Compound & Space group & System & Functional & Remark & Result & experimental value \\
\hline
Mg$_2$CdZnO$_4$ & Cm & (001)-plane biaxial strain: +1% & DFT (PBEsol) & - & energy difference ΔE with respect to the unstrained lattice 1.176 meV per atom; average in-plane stress (tensile positive) 1.461 GPa & - \\
TiSiS$_4$ & I4$_1$/amd & - & r2SCAN meta-GGA & - & atomic volume 19 Å³/atom & - \\
InCrO$_2$ & R$\bar{3}$m & (11$\bar{2}$0)-plane biaxial strain: +1.5% & DFT (PBEsol) & doubtful & spin polarization near the Fermi level 70.90 % & - \\
Sr$_4$Ir$_2$Pt$_2$C$_3$N & Fmmm & - & MACE-MPA-0 (machine-learned potential) & - & shear modulus (VRH average) 33.44 GPa; isotropic Young's modulus in the Voigt–Reuss–Hill (VRH) scheme 89.52 GPa; maximum phonon frequency at Γ (simulation cell) 877.9 cm⁻¹; Poisson's ratio (Voigt–Reuss–Hill average) 0.339; longitudinal acoustic velocity (polycrystalline average) 4.128 km/s; polycrystalline transverse sound velocity 2.039 km/s & - \\
NiAs-type SnCu & P63/mmc & -2.4% biaxial strain in the (10-10) plane & r2SCAN meta-GGA & - & DOS near E$_F$ (about ±0.2 eV) 0.308 states/eV per atom; mean Fermi velocity ⟨v$_F$⟩ 11.94 10⁵ m/s; average in-plane stress (tensile positive) -3.214 GPa & - \\
YFe$_2$GeSi & I4mm & +1.5% equibiaxial strain in (001), other strain components zero & r2SCAN+SOC & doubtful: the cells may be in different spin or electronic states, so their differences needn't come from the stated change & magnetic moment 0.7 Bohr magnetons per atom & - \\
Rb$_2$AcYTe$_2$S$_2$ & P2/m & - & r2SCAN meta-GGA & - & atomic volume 36 Å³/atom & - \\
zirconia & P4$_2$/nmc & - & HSE06+BSE & - & refractive index at 589 nm including excitonic effects 2.335 & ZrO2 (tetragonal, P42/nmc): refractive index 2.05 (film, visible region, approximate) \\
TiCr$_2$ & Fd$\bar{3}$m & +1% uniaxial deformation along [111] & PET-OMat-S (machine-learned potential) & without LO-TO splitting & maximum zone-center phonon frequency (no LO-TO splitting) 411 cm⁻¹ & - \\
inverse spinel Cd2SnO4 & Imma & - & HISS & doubtful: it includes the strain energy of another functional's geometry & energy difference ΔE with respect to the Pbam phase 4.720 meV per atom & - \\
ZrNbZn & I4mm & - & r2SCAN meta-GGA & - & atomic volume 18 Å³/atom & - \\
wolframite indium tantalate & P2/c & (001)-plane biaxial strain: -0.5% & PET-OMat-S (machine-learned potential) & - & energy difference ΔE with respect to the unstrained lattice 0.514 meV per atom; average in-plane stress (tensile positive) -1.318 GPa & - \\